First-principles data

beta-Si3N4 (space group P63/m), C on Si's site next to interstitial H, net spin 1 μB at charge -2 and 0 μB at charge -3, in a metastable form at charge -3 / r2SCAN + one-dimensional multiphonon theory with HSE06 coupling (remark: it has rearranged away from the named sites; one charge is never the lowest (negative U); the carrier changes its orbital on the way; the repulsion is overstated; such values missed their lab check badly, and real capture can be far faster) / direct non-radiative multiphonon capture cross-section for electrons at 300 K, defect initially in charge state -2 2.6e-20 cm²
CuAu-type In0.5Ga0.5As, indium-on-arsenic antisite, N↑ − N↓ equivalent to 1 μB at q = +1 and 0 μB at q = 0 / r2SCAN + one-dimensional multiphonon theory with HSE06 coupling (remark: such values missed their lab check badly, and real capture can be far faster) / σ_p(T = 300 K) for direct multiphonon capture of a hole at a defect of charge 0 7.8e-15 cm²